Simulation summary

Formula, Method, Remark, Result
amorphous B47Si29N16H8 at 2.179 g/cm³, r2SCAN+rVV10, a learned potential made the glass, elastic modulus 146.098 GPa; mean coordination number ⟨r⟩ 4.292; bond length averaged over all bonds 1.871 Å; formation energy per atom -0.089 eV per atom; p -2.208 GPa
"a-Sn–W–In–O (24.4 at.% Sn, 4.2 at.% W, 3.9 at.% In and 67.4 at.% O)", r2SCAN+rVV10, a learned potential made the glass, specific heat capacity in the harmonic approximation at 100 K 0.153 J/(g K); specific heat capacity in the harmonic approximation at 150 K 0.227 J/(g K); specific heat capacity in the harmonic approximation at 200 K 0.284 J/(g K); specific heat capacity in the harmonic approximation at 250 K 0.327 J/(g K); specific heat capacity in the harmonic approximation at room temperature 0.359 J/(g K); specific heat capacity in the harmonic approximation at 400 K 0.401 J/(g K)
a-GeTeSe (atomic ratio Ge:Te:Se = 30:57:13), r2SCAN+rVV10, a learned potential made the glass, specific heat capacity in the harmonic approximation at 500 K 0.235 J/(g K); specific heat capacity in the harmonic approximation at 600 K 0.236 J/(g K)
amorphous Si71Ca29 oxide, r2SCAN+rVV10, a learned potential made the glass, average Born effective charge of Ca 2.34 e; average Born effective charge of O -1.69 e; average Born effective charge of Si 3.13 e
amorphous Ge31As22S26Se21, r2SCAN+rVV10, a learned potential made the glass; this method failed its lab check; its conductivities tend to be low, Allen–Feldman thermal conductivity κAF at T = 100 K 0.163 W m⁻¹ K⁻¹; Allen–Feldman thermal conductivity κAF at T = 150 K 0.176 W m⁻¹ K⁻¹; Allen–Feldman thermal conductivity κAF at T = 200 K 0.182 W m⁻¹ K⁻¹; Allen–Feldman thermal conductivity κAF at T = 250 K 0.186 W m⁻¹ K⁻¹; Allen–Feldman thermal conductivity κAF at T = 400 K 0.190 W m⁻¹ K⁻¹; Allen–Feldman thermal conductivity κAF at T = 500 K 0.190 W m⁻¹ K⁻¹
"a-Si–Sr–Al–Ti–O (21.6 at.% Si, 10.4 at.% Sr, 3 at.% Al, 2.2 at.% Ti and 62.7 at.% O)", a learned potential, -, dens. 3.032 g/cm3; number density (ρN) 67.288 atoms/nm³; mean cationic coordination number 4.872
"a-Al–La–O (21.2 at.% Al, 18.8 at.% La and 60 at.% O)", r2SCAN+rVV10, a learned potential made the glass, dens. 4.834 g/cm3; elastic modulus 93.862 GPa; mean cationic coordination number ⟨CN⟩ 5.425; bond length averaged over all bonds 2.210 Å; formation energy per atom -3.491 eV per atom
"a-Al–Si–Y–O (17.6 at.% Al, 16.5 at.% Si, 2.6 at.% Y and 63.3 at.% O)", r2SCAN meta-GGA, a learned potential made the glass, computed bandgap energy with band tails included 4.560 eV